First-principles data

formula & symmetry & case & method & remark & result \\
\hline
PtSi$_{2}$ (010) & Pnnm & film thickness 12.0 Å & HSE12+SOC & doubtful: it includes the strain energy of another functional's geometry & surface energy per unit area 1.5 J/m^2 \\
AgCd2GaS2Se2 & Pm & Ge substituting for Ga, 1 in 4 & PET-OMAD-S (machine-learned potential) & - & substitutional energy 0.7 eV \\
Sc$_{5}$Sb$_{4}$Se (100) & Immm & film thickness 8.1 Å & SOGGA & - & WF 3.9 eV \\
TaSnPtS$_{6}$ & P1 & point defect Nb$_\text{Ta}$, site fraction 1/4 & DFT-HSE06 & doubtful: it includes the strain energy of another functional's geometry & substitutional energy -0.8 eV \\